First-principles data

Task: estimate the HSE06 result for LuLa3S4F4 [Imm2] (remark: doubtful: it includes the strain energy of another functional's geometry).
Answer: E_mix (ref. LaSF and LuSF, both P63/mmc) 19.70 meV/atom

Task: estimate the WC result for LaLuS2F2 [C2/m] (remark: doubtful: it includes the strain energy of another functional's geometry).
Answer: E_mix (ref. LaSF and LuSF, both P63/mmc) 22.86 meV/atom